Computed values

At the r2SCAN meta-GGA level, PtZr$_{3}$ in Pm$\bar{3}$n, cubic (wavelength: 633, thickness: 10) shows a mean absorption of a small sphere in water from 700 to 1350 nm of 3.6 μm² per μm³ and a mean ε2 of the transitions between bands from 800 to 2500 nm of 56.2.
According to r2SCAN+rVV10, Hf4TiN5 in R-3m has a least plasma energy over polarisations of 7.26 eV, a share of sunlight that a flat surface absorbs of 13 %, a plasmonic quality −ε1/ε2 at 633 nm of 5.13, a reflectance at 633 nm of 91 % and a contrast of the reflectance between polarisations at 633 nm of 1 points.
At the DFT (PBE) level, B$_{4}$MoRuY$_{2}$ in Pmn2$_{1}$, orthorhombic shows a spin polarisation of the current, negative for the minority spin of 0.0 %.
At the r2SCAN, for the best-conducting or the mean polarisation level, ordered CuSe$_{0.5}$S$_{0.5}$ in P$\bar{6}$m2, hexagonal shows an energy of the lowest plasmon for the best-conducting or the mean polarisation of 1.65 eV.
At the r2SCAN+D3 level, HfS$_{3}$ in P2$_{1}$/m, monoclinic shows a density of 5.59 g/cm³. In experiments on it, the density is 5.7 g/cm³.
According to r2SCAN+rVV10, CuPt-ordered InGaP2 in R3m has an energy of formation of -0.39 eV per atom.
At the r2SCAN+rVV10 level, CsK4Bi2 in R-3m shows a volume of 45.7 Å³ per atom.
According to r2SCAN+rVV10, F$_{2}$OP$_{2}$Si in P1, triclinic has a density of 2.42 g/cm³, an energy above competing phases of 22 meV/atom and a cohesive energy of 4.93 eV/atom.
At the HSE06, of the electrons alone, at long wavelengths level, Cs$_{2}$F$_{6}$InTl in Fm$\bar{3}$m, cubic shows a birefringence of 0.000 and a refractive index of 1.540.
According to r2SCAN+rVV10, PbGe2Se3 in Cc has a net moment of 0.00 μB per atom.
According to r2SCAN+U, F$_{6}$HgMn in R$\bar{3}$, rhombohedral has a volume of 13.3 Å³ per atom.
At the HSE06 hybrid DFT level, CsTeSe in Cm shows a calculated band gap of 2.07 eV.
According to r2SCAN meta-GGA, Ca2Sn5Sb in P4/mmm has a share of sunlight that a flat surface absorbs of 18 %, a plasmonic quality −ε1/ε2 at 532 nm of 2.06, a reflectance at 532 nm of 84 %, a transmittance of daylight through a film 10 nm thick of 19 %, a contrast of the reflectance between polarisations at 532 nm of 2 points and a ratio of the second-greatest to the greatest of the three principal plasma energies of 0.71.
At the r2SCAN+rVV10 level, Lu4TcTe2 in I4/mcm shows a density of 9.18 g/cm³, an energy above competing phases of -33 meV/atom, a cohesive energy of 5.17 eV/atom and a states at Fermi level of 0.34 per eV per atom.
According to r2SCAN+rVV10, NaTaTe2 in P21/m has a density of 7.65 g/cm³, a cohesive energy of 4.25 eV/atom and a states at Fermi level of 0.222 per eV per atom.
At the anisotropic Eliashberg theory in PBEsol level, LaPtSi in I41md shows a superconducting temperature by anisotropic Eliashberg theory of 6.3 K. Experimentally, LaPtSi (I41md) has a superconducting temperature of 3.48 K (tI12).
According to r2SCAN, for the best-conducting or the mean polarisation, Bi$_{2}$CsIr$_{2}$ in I4/mmm, tetragonal (wavelength: 560, thickness: 10) has an energy of the lowest plasmon for the best-conducting or the mean polarisation of 0.76 eV.
At the r2SCAN meta-GGA level, delta′-NTi$_{2}$ in I4$_{1}$/amd, tetragonal shows a phonon-limited resistivity at 300 K along the best direction of 34.99 μΩ cm.
At the r2SCAN meta-GGA level, C$_{2}$Ca$_{3}$Na$_{13}$P$_{2}$ in P4/mmm, tetragonal shows a net moment of 0.00 μB per atom.
At the PBEsol, for the best-conducting or the mean polarisation level, CaP in Fm-3m (wavelength: 800, thickness: 10) shows an energy of the lowest plasmon for the best-conducting or the mean polarisation of 2.42 eV.
At the r2SCAN meta-GGA level, Sc2TiN3 in I4/mmm shows a density of 4.67 g/cm³, an energy above competing phases of 22 meV/atom, a cohesive energy of 6.60 eV/atom and a states at Fermi level of 0.23 per eV per atom.
According to r2SCAN meta-GGA, B$_{4}$CaHgO$_{8}$ in P$\bar{1}$, triclinic has a volume of 11.6 Å³ per atom.
At the r2SCAN+rVV10 level, Rb$_{2}$S$_{4}$W in Pnma, orthorhombic shows a calculated least direct gap of 2.18 eV.
At the r2SCAN+rVV10 level, AlSSbZn in R3m, rhombohedral shows a volume of 24.4 Å³ per atom.